DFT results

Calculations on a short-circuited Pt(110)/Hf0.5Zr0.5O2(100)/Pt(110) capacitor with a tetragonal (P42/nmc) film (8 cation planes thick, ordered alloy, clamped to the polar phase's lattice, pseudocubic indices, fourfold axis in the plane along the polar phase's long axis, fcc Pt strained to fit the film, abrupt single-domain model, at the narrower of its two interfaces) with r²SCAN+rVV10 (remark: not checked against measurements; the electrode is strained by up to 5.7%; an electrode reconstructed; the film reconstructed here) yield a number of contacts from film Zr to electrode Pt, normalized by interface area of 12.6 per nm², a shortest distance from a film zirconium atom to an electrode platinum atom of 2.81 Å and an average Zr(film)–Pt(electrode) bond length of 3.17 Å.